monoclinic CaGa4O7 in C2/c, phosphorus replacing oxygen (site 1 of 4), substitution level 1/14; r2SCAN+D3(BJ)-ATM; ΔE_sub: 5.78 eV
tetragonal CsMg2Zn2As3 in P-4m2, barium replacing cesium, substitution level 1/4; DFT-PBEsol; ΔE_sub: -0.40 eV
rhombohedral CuInSi2O6 in R3, antimony replacing silicon (site 1 of 2), substitution level 1/8; DFT-PBEsol (remark: doubtful: two programs disagree under PBEsol); ΔE_sub: 5.36 eV
monoclinic Y3SnTe2 in C2/c, selenium replacing tellurium (site 2 of 2), substitution level 1/12; DFT (r2SCAN); ΔE_sub: -0.70 eV
tetragonal Zr2PdNi3In2 in P-4m2, hafnium replacing zirconium, substitution level 1/8; PET-MAD-S 1.6 (machine-learned potential); ΔE_sub: 0.09 eV
hexagonal Mg2RuIn in P6_3/mmc, lead replacing indium, substitution level 1/8; PET-MAD-S 1.6 (machine-learned potential); ΔE_sub: 0.38 eV
hexagonal Hf4AuGaN2 in P-6m2, germanium replacing gallium, substitution level 1/4; hybrid DFT (HSE06); ΔE_sub: 0.00 eV
rhombohedral PtPd3Al3Ge in R3, lithium replacing palladium, substitution level 1/12; hybrid DFT (HSE06) (remark: doubtful: it includes the strain energy of another functional's geometry); ΔE_sub: 1.47 eV
tetragonal Cu6MnO8 in I4/mmm, lithium replacing copper, substitution level 1/12; DFT-PBEsol (remark: doubtful); ΔE_sub: -2.21 eV
La2Pd3AgP4 in C222, Au substituting for Pd (4-fold site), 1 in 9; DFT-PBEsol; ΔE_sub: 0.80 eV
orthorhombic Zn3Ga2Ge3N8 in Cmm2, indium replacing germanium (site 2 of 2), substitution level 1/6; DFT-PBEsol; ΔE_sub: 1.40 eV
D019 MoIr3, cobalt replacing iridium, substitution level 1/18; r2SCAN+rVV10 (remark: doubtful: it includes the strain energy of another functional's geometry); ΔE_sub: 0.73 eV